Compound, Space group, Case, Theory, Result
CaSn₂F₆, No. 2, hole transport, r²SCAN with spin–orbit coupling, thermoelectric power at 300 K and a carrier density of 1e+18 cm⁻³ 656 μV/K; thermoelectric power at 300 K and a carrier density of 1e+19 cm⁻³ 458 μV/K; thermoelectric power at 300 K and a carrier density of 1e+20 cm⁻³ 263 μV/K; thermoelectric power at 300 K and a carrier density of 1e+21 cm⁻³ 88 μV/K
Ag₂Al₂TeS₃, No. 5, electron transport, HSE06 with spin–orbit coupling, thermoelectric power at 300 K and a carrier density of 1e+18 cm⁻³ -304 μV/K; thermoelectric power at 300 K and a carrier density of 1e+19 cm⁻³ -129 μV/K; thermoelectric power at 300 K and a carrier density of 1e+20 cm⁻³ -35 μV/K